Formula	Case	Functional	Remark	Result
wurtzite GaN	Rh-on-Ga substitution, net charge +2 e	DFT (r2SCAN)	-	distance of the rhodium atom from its nominal lattice position 0.05 Å
acetic acid adsorbed on hydroxylated α-Al2O3(0001), with 15.3 bridging OH per nm²	coverage 0.73 per nm², intact	RPA@PBEsol//r²SCAN+rVV10	not checked against measurements	adsorption energy (negative if bound) -0.80 eV
the reaction Al(CH3)3F* → Al(CH3)2F* + CH3* on Al-terminated γ-TiAl(110)	-	harmonic transition-state theory on optB88-vdW//rev-vdW-DF2	the same calculation in rev-vdW-DF2 missed its lab check on barriers	log₁₀ of the forward rate constant k$_{f}$ (s⁻¹) at 200 °C 9.7; log₁₀ of the forward rate constant k$_{f}$ (s⁻¹) at 300 °C 10.1; log₁₀ of the forward rate constant k$_{f}$ (s⁻¹) at 400 °C 10.4; log10 of the site-normalized backward rate constant in s⁻¹ at unit coverages, 300 °C 8.3
single Hf atom on free-standing monolayer 1H-WS$_{2}$ with one S of the top layer substituted by O	-	HSE06+rVV10 on r²SCAN+rVV10 geometries	not checked against measurements	ΔE‡ for downward passage through the sheet, relative to the landing site on the upper face 3.29 eV; crossing barrier from the lower face to the upper face, with the landed adatom as initial state 1.67 eV
atomic H adsorbed on bare GaP(110)	coverage 0.80 per nm²	HSE06-D3//r²SCAN+rVV10	the same calculation in r2SCAN+rVV10 missed its lab check; the program warned about an electronic state; the gap nearly closes, so it's sensitive to the cell and method	adsorption energy (negative if bound) -1.65 eV; E$_{ads}$ (vs. ½ H$_{2}$) 0.61 eV
third transition state in the aqueous cleavage of the Si-O bond of Si(OSiH3)2F-OSiH3 (a cluster model of SiO2) by water (helped by H2SO4)	3 further explicit waters, etchant at 1 mol/L, its parts already together, associative path; at this point: Si-O breaks	ωB97M-V/SMD//B3LYP-D4	-	Wiberg bond order (WBO) of the silicon–oxygen bond to the leaving group 0.18; charge of the central Si in Knizia's intrinsic atomic orbital scheme 1.96 e; IAO atomic charge on the departing O atom -0.87 e
H-transfer step from adsorbed CH$_{3}$CH$_{2}$O to the Co(0001) surface, CH$_{3}$CH$_{2}$O* → CH$_{3}$CHO* + H*	-	r²SCAN+rVV10//rev-vdW-DF2	the same calculation in rev-vdW-DF2 missed its lab check	forward activation barrier from the adsorbed reactant 0.84 eV
4H-CSi	Be-on-C substitution, 4H structure, k site of the C sublattice, defect charge -2	hybrid DFT (HSE06)	-	smallest eigenvalue of the on-site force-constant matrix of Be 24.3 eV/Å²; intermediate principal value of the onsite force-constant tensor Φ$_{ii}$ of the beryllium atom 25.0 eV/Å²; largest eigenvalue of the on-site force-constant matrix of Be 25.0 eV/Å²